First-principles data

Task: estimate the rev-vdW-DF2 result for TaI2 on Al-terminated Al3Ta(110) with 9.3 C atoms per nm² preadsorbed (1.4 nm² of surface per periodic cell) (remark: the surface itself rearranges; the layer rearranges into a lower form than its reference; a pose with a barely broken bond is lower; an adsorbed state may be short-lived; the layer has a lower arrangement that the search missed; the search may have missed a lower arrangement of the layer; may include a further rebuilding of the surface).
Answer: work function change on adsorption 0.28 eV and highest harmonic wavenumber of the adsorbate 172 cm-1

Q: What does r2SCAN+rVV10 give for Hf(NEtMe)4 adsorbed on bare Al(111) (adsorbed as the whole molecule, 0.69 per square nanometre)?
A: The work function change on adsorption is -1.28 eV.

Task: estimate the rev-vdW-DF2 result for Ni(CH3N(CH3)CH2C(CH3)O)(dmap) adsorbed on Al/Ni-terminated NiAl(110) precovered with 4.9 Al(CH3) per nm² (1.64 nm² cell, dmap: 1-dimethylamino-2-propoxide) (remark: close to its periodic image, so may depend on the cell's size).
Answer: work function change on adsorption -0.58 eV and highest harmonic wavenumber of the adsorbate 3100 cm-1

Q: What does rev-vdW-DF2 give for CH3NCH2 on Al-terminated Al3Ti(110) with 8.6 C atoms per nm² preadsorbed (1.4 nm² of surface per periodic cell) (remark: the surface itself rearranges; the layer rearranges into a lower form than its reference; the layer has a lower arrangement that the search missed; may include a further rebuilding of the surface)?
A: The work function change on adsorption is 0.02 eV and the highest harmonic wavenumber of the adsorbate is 2945 cm-1.

Task: estimate the rev-vdW-DF2 result for adsorbed IrF on IrAl(110) (mixed Al/Ir termination, Al precoverage 15.6 nm⁻²) (1.02 nm² of surface per periodic cell).
Answer: work function change on adsorption 0.74 eV and highest harmonic wavenumber of the adsorbate 547 cm-1

Q: What does rev-vdW-DF2 give for CCHCHCC adsorbed on the Si/Ti termination of Ti5Si3(0001)?
A: The work function change on adsorption (one adsorbate per 1.44 nm²) is -0.10 eV and the highest harmonic wavenumber of the adsorbate is 3046 cm-1.